Calculated properties

Calculations on K2CoO3 (Cmcm) with r²SCAN yield a formation energy per atom of -1.47 eV/atom.
Calculations on Ti4VC4N (I4/m) with r²SCAN yield a formation energy per atom of -1.07 eV/atom.
With r²SCAN, we obtain for KY2PS2 (P-3m1) a formation energy per atom of -2.08 eV/atom.
Calculations on GeSb4Se7 (C2/m) with vdW-DF-cx yield a formation energy per atom of -0.23 eV/atom.
With r²SCAN, we obtain for MoO3 (Fdd2, #43) a formation energy per atom of -1.99 eV/atom. Experimentally, MoO3 (Pnma) has a formation enthalpy of -180 kcal/mol.
With r²SCAN, we obtain for Be2AlSi2N5 (P2_1, #4) a formation energy per atom of -1.41 eV/atom.
Calculations on NaTaTe2 (P6_3/mmc, #194) with r2SCAN+rVV10 yield a formation energy per atom of -0.63 eV/atom.
With HSE06+D3, we obtain for PtS2 (R-3m, #166) a formation energy per atom of -0.40 eV/atom. When PtS2 (P-3m1) is measured, the formation enthalpy is -110.1 kJ/mol (298 K).
Calculations on SmRuGe (I4/mmm) with r²SCAN yield a formation energy per atom of -0.76 eV/atom.
Calculations on ordered Ta0.5Nb0.5C (I4_1/amd, #141) with r²SCAN yield a formation energy per atom of -0.67 eV/atom.
With r²SCAN, we obtain for Cu2Ti6O13 (C2/m) a formation energy per atom of -2.89 eV/atom.
Calculations on Zr8Sn2N7 (P-3m1, #164) with r2SCAN+rVV10 yield a formation energy per atom of -1.68 eV/atom.
With r2SCANh, we obtain for Ca15Zn4GeO20 (P1, #1) a formation energy per atom of -2.73 eV/atom.
With r2SCAN+U+rVV10, we obtain for Sr3CuO2(O2)2 (P2_1/c, #14) a formation energy per atom of -2.10 eV/atom.
With r²SCAN, we obtain for Ba6SrO7 (R-3) a formation energy per atom of -2.78 eV/atom.
Calculations on BaTe (P63/mmc) with r2SCAN+rVV10 yield a formation energy per atom of -2.07 eV/atom. When BaTe (Fm-3m) is measured, the formation enthalpy is -269.6 kJ/mol.
Calculations on TiTc (Pm-3m, #221) with GGA-PBEsol yield a formation energy per atom of -0.48 eV/atom.
Calculations on NaMg3AlTe5 (P2_13, #198) with r2SCAN+rVV10 yield a formation energy per atom of -0.91 eV/atom.
With r²SCAN, we obtain for TaWC2 (P6_3/mmc, #194) a formation energy per atom of -0.23 eV/atom.
With r²SCAN, we obtain for Zn2ScSbO6 (R3, #146) a formation energy per atom of -2.18 eV/atom.
Calculations on SrPd5Pt3TlSi8 (Pm) with r²SCAN yield a formation energy per atom of -0.61 eV/atom.
Calculations on Ti5Au4 (P4/nmm, #129) with r²SCAN yield a formation energy per atom of -0.42 eV/atom.
Calculations on chalcopyrite AgInSe2 (I-42d, #122) with r2SCAN+rVV10 yield a formation energy per atom of -0.50 eV/atom. In experiments on it, the formation enthalpy is -241.8 kJ/mol.
Calculations on V5Si3 (I4/mcm) with r²SCAN yield a formation energy per atom of -0.62 eV/atom. Measurements on it find a formation enthalpy of -400 kJ/mol (298 K).
With r2SCAN+rVV10, we obtain for Rb5H4 (P-3m1, #164) a formation energy per atom of -0.20 eV/atom.
With r²SCAN, we obtain for Ba2AcSF5 (P4/nmm, #129) a formation energy per atom of -3.95 eV/atom.
With r2SCAN+rVV10, we obtain for RbMg2BiTe (Pnma) a formation energy per atom of -0.80 eV/atom.
Calculations on Cu16Hg8ThSi7Te32 (P-42m, #111) with HSEsol yield a formation energy per atom of -0.25 eV/atom.
With r²SCAN, we obtain for NdMg2Ni9 (R-3m) a formation energy per atom of -0.20 eV/atom.
With r²SCAN, we obtain for CdPt3O6 (Cmmm) a formation energy per atom of -0.84 eV/atom.
With r²SCAN, we obtain for FeCo3Si8 (Pm-3m, #221) a formation energy per atom of -0.32 eV/atom.
Calculations on Li2BeGeTe4 (I-4, #82) with r2SCAN+rVV10 yield a formation energy per atom of -0.57 eV/atom.